lanthanum disulfide (space group Pnma, no. 62), (100) surface plane, 12.1 Å film; r²SCAN+D3(BJ)-ATM; VBM depth below vacuum 4.28 eV
Mg₂Pt₉Ru (space group P4/mmm, no. 123), neutral interstitial B, 24-atom cell; hybrid DFT (HSE06); electronic density of states near the Fermi level (within about 0.4 eV) 0.616 states/eV per atom
TiAgCuAl9 (space group P4mm); hybrid DFT (HSE06); electronic density of states near the Fermi level (within about 0.4 eV) 0.343 states/eV per atom
Hf₂Sb (space group Fmmm, no. 69); DFT (r2SCAN); mass density 12.14 g/cm³; average nearest-neighbor distance ⟨d_NN⟩ 2.895 Å; average nearest-neighbor distance around Sb (CN = 9) 2.963 Å
HfTaSi (space group I4/mmm), (001) surface, 7.2 Å film; HSEsol; electronic density of states near the Fermi level (within about 0.2 eV) 0.452 states/eV per atom
BaAg2Al (space group R-3m), (11-20) surface, 11.4 Å film; DFT (r2SCAN); electronic density of states near the Fermi level (within about 0.2 eV) 0.724 states/eV per atom
Cs₂STe₂Zn₂ (space group C2/m, no. 12), (010) surface plane, 11.0 Å film; DFT (LDA); VBM depth below vacuum 4.47 eV
In₂PdSn₄Sr₂ (space group I4/mmm, no. 139); hybrid DFT (HSE06); electronic density of states near the Fermi level (within about 0.4 eV) 0.429 states/eV per atom
CoNiRu₂ (space group R-3m, no. 166); DFT-PBEsol; electronic density of states near the Fermi level (within about 0.2 eV) 1.273 states/eV per atom; average band velocity magnitude at E_F 3.548 10⁵ m/s; spin polarization around the Fermi energy -5.80 %; Voigt–Reuss–Hill shear modulus 157.7 GPa; Young's modulus E in the Hill approximation 398.2 GPa; c11 522.6 GPa
AuCl₃Fr (space group I4/mmm, no. 139); DFT (r2SCAN); lattice parameter a 7.575 Å; unit-cell parameter c 11.05 Å
Ag2Ga2Se3Po (space group C2); DFT (LDA); theoretical HOMO-LUMO energy gap ΔE_HL 0.055 eV
BaCa₂Ga₂Zn₂ (space group R-3m, no. 166), (11-20) surface plane, 6.8 Å film; DFT (r2SCAN); γ_surf 0.83 J/m^2
Al₂Co₃Ni₂Ti₃ (space group C2/m, no. 12); DFT (r2SCAN); V/N 12.4 Å³/atom
Sc2ZnN (space group Cmcm); DFT (r2SCAN); ΔH_f -1.25 eV atom⁻¹
Sr4ZnIn3 (space group P4/mmm), (110) surface, 8.3 Å film; MACE-MPA-0 (machine-learned potential); γ_surf 0.48 J/m^2
SbSc₆Se₅ (space group C2/m, no. 12), S-on-Se substitution (site 1 of 3), 1 in 20; MACE-MPA-0 (machine-learned potential); ΔE_sub -0.60 eV